Simulation summary

1. monoclinic Hf5ZrN6 (C2/m), dilute solid solution of copper: DFT (r2SCAN) solution energy of Cu 1.16 eV, enthalpy of solution of Cu at saturation 1.16 eV, Cu solute misfit volume ΔV -1.7 Å3, heat of solution at saturation minus that from the element 0.00 eV
2. orthorhombic Hf3AlC (Cmcm), dilute solid solution of copper: DFT (r2SCAN) solution energy of Cu -0.15 eV, enthalpy of solution of Cu at saturation 0.31 eV, Cu solute misfit volume ΔV -3.4 Å3, heat of solution at saturation minus that from the element 0.46 eV
3. monoclinic Zr6Ga2C (P21/c), dilute solid solution of copper: DFT (r2SCAN) solution energy of Cu -0.11 eV, enthalpy of solution of Cu at saturation 0.27 eV, Cu solute misfit volume ΔV -2.5 Å3, heat of solution at saturation minus that from the element 0.38 eV
4. triclinic ScTi9N9 (P-1), dilute solid solution of copper: DFT (r2SCAN) solution energy of Cu 2.72 eV, enthalpy of solution of Cu at saturation 2.72 eV, Cu solute misfit volume ΔV 0.5 Å3, heat of solution at saturation minus that from the element 0.00 eV